Computed values

[GGA-PBEsol] Mg5Cd3S8 (P-4): E_form = -1.12 eV/atom
[GGA-PBE] W2Mo2SeTe7 (P3m1) (remark: doubtful: it includes the strain energy of another functional's geometry): E_form = -0.17 eV/atom
[LAK] trigonal tantalum tungsten nitride (TaWN) (P3m1): E_form = -0.28 eV/atom
[PET-OMat-S (machine-learned potential)] MnCo3 (Pm-3m): E_form = 0.04 eV/atom
[PET-MAD-S 1.6 (machine-learned potential)] orthorhombic Ag5CuSn2 intermetallic (Pmm2): E_form = 0.06 eV/atom
[GGA-PBEsol] tetragonal barium titanium tin oxide (Ba2TiSnO6) (P4mm) (remark: doubtful: it includes the strain energy of another functional's geometry): E_form = -2.74 eV/atom
[AM05] trigonal C2 Si1 Ta1 (P3m1): E_form = -0.01 eV/atom
[MACE-MPA-0 (machine-learned potential)] trigonal C1 Si1 Sn1 Ta1 (P3m1): E_form = 0.22 eV/atom